We ran r²SCAN+rVV10 on Cs2EuAt4 (I4/mmm, no. 139) and found that its ⟨q_Bader⟩(Cs) is 0.84 e, its ⟨q_Bader⟩(Eu) is 1.39 e and its ⟨q_Bader⟩(At) is -0.77 e. We ran r2SCAN meta-GGA on MgPd3Au12 (P4/mmm, no. 123) and found that its CIELAB lightness L* is 79, its a* value is 4, its b* value is 3 and its CIELAB chroma C* is 5. When CdZnO2 (P3m1, no. 156) is calculated with HSE06 hybrid DFT, the calculated minimum vertical gap between the valence and conduction bands is 1.49 eV and the calculated band-gap energy (incl. SOC) is 1.48 eV. When LaMgPt2P2 (P-3m1) is calculated with r2SCAN meta-GGA, the mean Bader atomic volume of lanthanum is 20.2 Å^3, the mean Bader atomic volume of magnesium is 5.9 Å^3, the mean Bader atomic volume of platinum is 24.3 Å^3 and the mean Bader atomic volume of phosphorus is 19.2 Å^3. When NaNbTe2 (P63/mmc) is calculated with r²SCAN+rVV10, the size of the Nb NMR quadrupolar coupling C_Q is 37.7 MHz, the highest pure quadrupole resonance frequency of niobium is 6.28 MHz, the Te-site V_zz is -4.86 ×10²¹ V/m² and the (V_xx − V_yy)/V_zz at the Te site is 0.00. We ran r2SCAN meta-GGA on TaPd5Zn (P4/mmm, no. 123) and found that its elastic stiffness constant C11 is 265 GPa, its elastic stiffness constant C12 is 129 GPa, its elastic stiffness constant C13 is 137 GPa, its elastic stiffness constant C33 is 213 GPa, its elastic stiffness constant C44 is 92.7 GPa and its elastic stiffness constant C66 is 97.3 GPa. We ran r²SCAN+rVV10 on Rb2PtBrCl3 (Amm2, no. 38) and found that its formation energy relative to the convex hull is 35 meV atom⁻¹, its cohesive energy is 3.42 eV/atom, its mass density is 4.07 g/cm3 and its heat of formation with spin-orbit effects included is -1.529 eV/atom. We ran r²SCAN + SOC on C24H16Cd2N18 (P-1) and found that its spin splitting of the valence band is 0.00 meV, its VB spin-splitting coefficient α is 0.00 eV Å, its magnitude of the conduction-band spin splitting is 0.00 meV and its conduction-band spin-splitting coefficient α is 0.00 eV Å. We ran r2SCAN meta-GGA on Cs3PaU2O9 (P-3m1, no. 164) and found that its d_NN(U–O) is 2.19 angstrom, its d_NN(Pa–O) is 2.21 angstrom and its d_NN(Cs–O) is 3.11 angstrom. When FrAl(SO4)2 (P-3, no. 147) is calculated with r2SCAN meta-GGA, the average volume per atom is 15.1 Å³/atom. When NbNiRhIn (F-43m, no. 216) is calculated with r2SCAN meta-GGA, the ⟨q_Bader⟩(Nb) is 1.22 e, the ⟨q_Bader⟩(Ni) is -0.43 e, the ⟨q_Bader⟩(Rh) is -1.11 e and the ⟨q_Bader⟩(In) is 0.32 e. We ran r2SCAN meta-GGA on Sc2NiIr3 (R-3m) and found that its average volume per atom is 15.7 Å³/atom.